Computed values

- KF3 (space group R-3m): GW (G0W0 from r²SCAN) theoretical E<sub>gap</sub> 7.43 eV